When aqueous [Mg(C5H7O2)(H2O)4]⁺ (octahedral, singlet, ligand bound by 2 carbonyl O; ligand, in any protonation state: acetylacetonate) is calculated with ωB97M-V/SMD//B3LYP-D4 with no outer waters, the IAO net charge q(Mg) is 1.65 e, the intrinsic atomic orbital charge on the acetylacetonate ligand is -0.85 e, the mean IAO partial charge on the H₂O ligands is 0.05 e and the intrinsic atomic orbital (IAO) charge of the most positive hydrogen is 0.434 e.

When [Mg(H$_{2}$O)$_{6}$]²⁺ dissolved in water (singlet octahedral complex) is calculated with ωB97M-V/SMD//B3LYP-D4 with no outer waters, the IAO net charge q(Mg) is 1.67 e, the mean IAO partial charge on the H₂O ligands is 0.06 e and the intrinsic atomic orbital (IAO) charge of the most positive hydrogen is 0.436 e.

When Mg(C$_{6}$H$_{5}$O$_{7}$)(H$_{2}$O)$_{3}$⁻ (aq) (octahedral, singlet, ligand bound by 1 alcohol OH and 2 carboxyl O, protonated at coordinated alcohol O; ligand, in any protonation state: citrate) is calculated with ωB97M-V/SMD//B3LYP-D4 with no outer waters, the IAO net charge q(Mg) is 1.65 e, the intrinsic atomic orbital charge on the citrate ligand is -2.80 e, the mean IAO partial charge on the H₂O ligands is 0.05 e and the intrinsic atomic orbital (IAO) charge of the most positive hydrogen is 0.435 e.